{"formula": "(130)-oriented FrNdCdPo₂Te surface", "sg": "Cmcm, No. 63", "xc": "r2SCAN+rVV10", "remark": "4f levels left out", "VBM depth below vacuum [eV]": 4.69}